rhombohedral ordered AlAs0.5Sb0.5 in R-3m, rhombohedral, Sn_Sb, site fraction 1/13
functional: hybrid DFT (HSE06)
D(E) averaged from about 0.4 eV below to about 0.4 eV above E_F: 0.273 states/eV per atom

rhombohedral Mg4IrRh3 in R-3m, rhombohedral, (10-10) facet, t_film = 5.0 Å
functional: optB88-vdW
D(E) averaged from about 0.2 eV below to about 0.2 eV above E_F: 1.003 states/eV per atom